First-principles data

Within r²SCAN+U, FrFeF4 in No. 189 is found to have a magnetization M of 0.0 μ_B/atom.